{"formula": "TlPrP2Se6", "sg": "P21/c", "xc": "r²SCAN+rVV10", "P–Se nearest-neighbor distance [Å]": 2.16, "Pr–Se nearest-neighbor distance [Å]": 3.07, "Tl–Se nearest-neighbor distance [Å]": 3.27}